According to ωB97X-D3(BJ), gaseous VI4⁻ (triplet, anion of: vanadium tetraiodide) has a Hirshfeld charge on V of 0.08 e, a Hirshfeld atomic charge of each I of -0.27 e, a V Hirshfeld spin population of 1.90 and a Hirshfeld ρs per I atom of 0.03. According to ωB97X-D3(BJ), gaseous V(NEtMe) (name: (ethylmethylamido)vanadium) has a Hirshfeld charge on V of 0.15 e, a q_Hirshfeld(NEtMe) of -0.15 e, a V Hirshfeld spin population of 3.93 and a Hirshfeld spin population of the ethylmethylamido group of 0.07. At the ωB97X-D3(BJ) level, gaseous V(NH2) (name: amidovanadium) shows a Hirshfeld charge on V of 0.20 e, a sum of Hirshfeld atomic charges in the amido ligand of -0.20 e, a V Hirshfeld spin population of 3.97 and a Hirshfeld-integrated spin density on the amide (NH2) ligand of 0.03. At the ωB97X-D3(BJ) level, gaseous V(NH2)3 (name: triamidovanadium) shows a Hirshfeld charge on V of 0.47 e, a minimum q_Hirshfeld among the NH₂ ligands of -0.17 e, a highest net Hirshfeld charge of any amide (NH2) ligand of -0.13 e, a V Hirshfeld spin population of 1.97, a minimum Hirshfeld spin population on a single amido ligand of -0.01 and a max Hirshfeld ρ_spin (one NH2 ligand) of 0.02. At the ωB97X-D3(BJ) level, gaseous V(NMe2)3⁺ (doublet, cation of: tris(dimethylamido)vanadium) shows a Hirshfeld charge on V of 0.53 e, a minimum q_Hirshfeld among the NMe₂ ligands of 0.11 e, a max q_Hirshfeld(NMe2 ligand) of 0.18 e, a V Hirshfeld spin population of 1.17, a lowest spin population on any dimethylamino ligand from Hirshfeld analysis of -0.11 and a maximum integrated Hirshfeld spin density on one dimethylamino group of -0.01. According to ωB97X-D3(BJ), gaseous VO(OH) (name: hydroxooxovanadium) has a Hirshfeld charge on V of 0.69 e, a Hirshfeld charge on the terminal O atom bonded to the central V of -0.43 e, a Hirshfeld charge on the hydroxyl group of -0.26 e, a V Hirshfeld spin population of 2.12, a spin population (Hirshfeld) of the terminal oxygen attached to the central vanadium of -0.13 and a sum of Hirshfeld spin populations on O and H of the hydroxo ligand of 0.01. According to ωB97X-D3(BJ), gaseous V(OMe)2 (name: dimethoxovanadium) has a Hirshfeld charge on V of 0.43 e, a Hirshfeld charge per OMe ligand of -0.22 e, a V Hirshfeld spin population of 2.99 and a Hirshfeld spin on each OCH3 ligand of 0. According to ωB97X-D3(BJ), gaseous V(NEtMe)2⁻ (quintet, anion of: bis(ethylmethylamido)vanadium) has a Hirshfeld charge on V of -0.12 e, a Hirshfeld charge on each ethylmethylamido ligand of -0.44 e, a V Hirshfeld spin population of 3.69 and a Hirshfeld spin population on each ethylmethylamido ligand of 0.15. According to ωB97X-D3(BJ), gaseous V(SH)2⁻ (quintet, anion of: bis(sulfanyl)vanadium) has a Hirshfeld charge on V of -0.12 e, a stockholder (Hirshfeld) charge on each SH fragment of -0.44 e, a V Hirshfeld spin population of 3.81 and a Hirshfeld spin population on each sulfanyl ligand of 0.10. According to ωB97X-D3(BJ), gaseous VOCl2⁻ (triplet, anion of: dichlorooxovanadium) has a Hirshfeld charge on V of 0.24 e, a Hirshfeld charge on O of -0.46 e, a Hirshfeld atomic charge of each Cl of -0.39 e, a V Hirshfeld spin population of 2.02, an O Hirshfeld spin population of -0.11 and a Hirshfeld ρs per Cl atom of 0.04. According to ωB97X-D3(BJ), gaseous VMe⁺ (quartet, cation of: methylvanadium) (remark: a structure keeps a stray imaginary mode) has a Hirshfeld charge on V of 1.05 e, a methyl ligand charge (Hirshfeld) of -0.05 e, a V Hirshfeld spin population of 3.00 and a Hirshfeld spin population of the methyl group of 0.00. At the ωB97X-D3(BJ) level, gaseous V(OMe) (name: methoxovanadium) shows a Hirshfeld charge on V of 0.25 e, a charge on the MeO ligand from Hirshfeld population analysis of -0.25 e, a V Hirshfeld spin population of 3.96 and a Hirshfeld spin on the OMe ligand of 0.04. According to ωB97X-D3(BJ), gaseous V(CF3)Cl3 (name: trichloro(trifluoromethyl)vanadium) has a Hirshfeld charge on V of 0.34 e, a Hirshfeld partial charge of the trifluoromethyl (CF₃) ligand of -0.10 e, a Hirshfeld q_min(Cl) of -0.09 e, a Hirshfeld charge of the most positive chlorine atom of -0.05 e, a V Hirshfeld spin population of 0.97 and a Hirshfeld spin on the CF3 fragment of -0.03. At the ωB97X-D3(BJ) level, gaseous VO(OiPr)⁺ (doublet, cation of: isopropoxooxovanadium) shows a Hirshfeld charge on V of 1.07 e, a Hirshfeld charge on the terminal O atom bonded to the central V of -0.21 e, a Hirshfeld charge q(OiPr) of 0.14 e, a V Hirshfeld spin population of 1.06, a spin population (Hirshfeld) of the terminal oxygen attached to the central vanadium of -0.07 and a Hirshfeld spin population summed over the atoms of the isopropoxido ligand of 0.01. According to ωB97X-D3(BJ), gaseous VF3⁻ (quartet, anion of: vanadium trifluoride) has a Hirshfeld charge on V of 0.19 e, a Hirshfeld atomic charge of each F of -0.40 e, a V Hirshfeld spin population of 2.86 and a Hirshfeld ρs per F atom of 0.05. At the ωB97X-D3(BJ) level, gaseous VMe4⁺ (singlet, cation of: tetramethylvanadium) shows a Hirshfeld charge on V of 0.60 e and a net Hirshfeld charge of each methyl (CH3) ligand of 0.10 e. At the ωB97X-D3(BJ) level, gaseous V(NEtMe)2⁺ (triplet, cation of: bis(ethylmethylamido)vanadium) shows a Hirshfeld charge on V of 0.53 e, a Hirshfeld charge on each ethylmethylamido ligand of 0.24 e, a V Hirshfeld spin population of 2.00 and a Hirshfeld spin population on each ethylmethylamido ligand of 0. At the ωB97X-D3(BJ) level, gaseous V(NMe2)2 (name: bis(dimethylamido)vanadium) shows a Hirshfeld charge on V of 0.29 e, a charge per NMe2 ligand (Hirshfeld) of -0.15 e, a V Hirshfeld spin population of 2.91 and a Hirshfeld spin population per dimethylamido ligand of 0.05. According to ωB97X-D3(BJ), gaseous VOBr⁺ (doublet, cation of: bromooxovanadium) has a Hirshfeld charge on V of 1.03 e, a Hirshfeld charge on O of -0.14 e, a Hirshfeld charge on Br of 0.11 e, a V Hirshfeld spin population of 1.12, an O Hirshfeld spin population of -0.11 and a Br Hirshfeld spin population of -0.01. At the ωB97X-D3(BJ) level, gaseous VCl4⁺ (singlet, cation of: vanadium tetrachloride) shows a Hirshfeld charge on V of 0.45 e and a Hirshfeld atomic charge of each Cl of 0.14 e. According to ωB97X-D3(BJ), gaseous VO2 (name: vanadium dioxide) has a Hirshfeld charge on V of 0.81 e, a Hirshfeld atomic charge of each O of -0.41 e, a V Hirshfeld spin population of 1.02 and a Hirshfeld ρs per O atom of -0.01.